Calculated properties

* cubic TaFe5 (F-43m): DFT-r2SCAN modulus of the Ta atomic spin moment with SO coupling 0.66 μB, net spin moment μS from a spin-orbit calculation 11.64 μB per formula unit
* orthorhombic Ba2TaOS3 (Immm): DFT-r2SCAN ε1 at 633 nm 5.5, ε″(633 nm) 0.31
* tetragonal AgCuZnSnTe4 (I-4): r²SCAN+rVV10 atomic volume 30 A^3/atom
* hexagonal Nb3PSe3 (P6_3/m): DFT-r2SCAN atomic volume 21 A^3/atom
* triclinic Li4RhO4 (P-1): DFT-HSE06 theoretical band gap Eg 1.6 eV
* MgZn2Cr3O8 (R-3m): r²SCAN+U electric field gradient Vzz at Mg -0.32 ×10²¹ V/m², asymmetry parameter η of the Mg EFG tensor 0.00, modulus of the magnesium nuclear quadrupole coupling e²Qq/h 1.55 MHz, highest ν_NQR(Mg) 0.464 MHz, electric field gradient Vzz at Zn 0.68 ×10²¹ V/m², asymmetry parameter η of the Zn EFG tensor 0.00
* Y6RuRh5 (Cmmm): DFT-r2SCAN unscreened Drude plasma energy 4.41 eV, lowest principal unscreened plasma frequency 4.31 eV, lowest plasmon energy ħω_pl 10.55 eV, −ε′/ε″ (633 nm) 0.45, fraction of incident sunlight absorbed by an opaque specimen 40 %, daylight transmission at 10 nm thickness 44 %
* orthorhombic Cu2NiSn (Pmmn): DFT-r2SCAN plasma energy 6.22 eV, square root of the mean-square Fermi velocity 7.12 ×10⁵ m/s, electrical resistivity times electron MFP 9.56 ×10⁻¹⁶ Ω m², lowest plasma frequency ωp 5.59 eV, largest intraband plasma frequency 7.32 eV, ρλ along the most favorable axis 7.09 ×10⁻¹⁶ Ω m²
* Sc3Ni4Si4 (Immm): DFT-r2SCAN C_abs/V of a small sphere in water (400–700 nm) 14 μm²/μm³, C_abs/V of a small sphere in water (700–1350 nm) 4.4 μm²/μm³
* orthorhombic YIrZn (Cmcm): DFT-r2SCAN electric field gradient Vzz at Y 6.87 ×10²¹ V/m², asymmetry parameter η of the Y EFG tensor 0.26, electric field gradient Vzz at Zn 9.24 ×10²¹ V/m², asymmetry parameter η of the Zn EFG tensor 0.22, modulus of the zinc nuclear quadrupole coupling e²Qq/h 27.3 MHz, highest ν_NQR(Zn) 8.10 MHz
* tetragonal Y2Rh3IrGa4 (P-4m2), 193Ir Mössbauer parameters: DFT-r2SCAN Ir isomer shift relative to Ir metal 0.13 mm/s
* triclinic CuZn2WO6 (P1): DFT-r2SCAN logarithmic derivative of the magnetic moment with respect to volume 0.37, inverse volume compressibility 75.6 GPa
* monoclinic TlSr(CO3)2 (C2/c): DFT-r2SCAN average partial charge on thallium by Bader partitioning 1.24 e, average partial charge on strontium by Bader partitioning 1.71 e, average partial charge on carbon by Bader partitioning 2.33 e, average partial charge on oxygen by Bader partitioning -1.27 e
* monoclinic Tl2CoBr2F2 (C2/m): r²SCAN+U+rVV10 electric field gradient Vzz at Tl -3.07 ×10²¹ V/m², asymmetry parameter η of the Tl EFG tensor 0.88, electric field gradient Vzz at Co 8.41 ×10²¹ V/m², asymmetry parameter η of the Co EFG tensor 0.86, modulus of the cobalt nuclear quadrupole coupling e²Qq/h 85.4 MHz, highest ν_NQR(Co) 16.8 MHz
* Ba2Pd7 (R-3m): DFT-r2SCAN average volume of barium atoms by Bader partitioning 23.4 Å³, average volume of palladium atoms by Bader partitioning 19.1 Å³
* rhombohedral MnReF6 (R-3): r²SCAN+U number of 3d electrons per manganese atom in filled states 5.1, mean energy of the filled manganese 3d states measured from the valence band edge -2.41 eV, number of 5d electrons per rhenium atom in filled states 4.3, mean energy of the filled rhenium 5d states measured from the valence band edge -3.33 eV, number of 2p electrons per fluorine atom in filled states 5.6, mean energy of the filled fluorine 2p states measured from the valence band edge -5.30 eV